Simulation summary

When the (001) face of AgCuHgSiS$_4$ (I-4) is calculated with r²SCAN, the E$_{surf}$ is 0.33 J/m².
When the (101) face of SrMg$_4$Ni (Pmma) (spin polarization neglected) is calculated with r²SCAN, the E$_{surf}$ is 0.74 J/m².
When the (110) face of CoGa$_4$Al (I4/mcm) (spin polarization neglected) is calculated with r²SCAN, the E$_{surf}$ is 0.96 J/m².
When the (102) face of lanthanum oxytelluride (I4/mmm) is calculated with r²SCAN, the E$_{surf}$ is 0.77 J/m².
When the (102) face of CdSiBi$_2$ (I-42d) is calculated with r2SCAN+rVV10, the E$_{surf}$ is 0.50 J/m².
We ran r²SCAN on the (111) surface of CoPt3 (Pm-3m) and found that its E$_{surf}$ is 1.73 J/m².
When the (310) surface of Na2SiOS2 (Cmc21) is calculated with r2SCAN+rVV10, the E$_{surf}$ is 0.35 J/m².
When the (001) face of tungsten hexafluoride (Pnma) is calculated with r2SCAN+rVV10, the E$_{surf}$ is 0.14 J/m².
We ran r²SCAN on the (11-26) surface of CoGa4 (R-3m) (no spin) and found that its E$_{surf}$ is 1.10 J/m².
We ran r2SCAN+rVV10 on the (110) face of Zr$_3$SnO$_8$ (Fmm2) and found that its E$_{surf}$ is 1.98 J/m².
When the (001) surface of Y4C2F (Imma) is calculated with r²SCAN, the E$_{surf}$ is 1.02 J/m².
We ran r2SCAN+rVV10 on the (001) face of ordered CdTe$_{0.75}$S$_{0.25}$ (P-4m2) and found that its E$_{surf}$ is 0.45 J/m².